Simulation summary

Formula; System; Method; Remark; Result
O vacancy near the interface of an Al₂O₃ and SiO₂ bilayer on Si(001), Al₂O₃ outermost; 2.6 Å into the amorphous SiO2 from interface 4, the lower (001) face of Si against SiO2, at a site bonded to 2 Si; HISS; "one site in one model; one charge is only metastable; the defect moves or rebonds away from this site; the same calculation in HSE06 missed its lab check"; thermodynamic charge-state transition energy (+1/0) from the top of the silicon valence band -0.36 eV
bare (101̄0) β-Si₃N₄; "C atom (in C6H6N; bonded to N and 2 C) of reacted aniline (split into C6H6N (on Si) and H (on N)), coverage 0.76 per nm²"; PBEsol ΔSCF on r²SCAN+rVV10 geometries; "not checked against measurements; other products may be lower; less sure, as electrons probably drifted into a level that the hole pulls down"; binding-energy shift ΔEb of the C 1s photoemission peak from that of C bound to N and 2 C in gaseous benzenamine 0.88 eV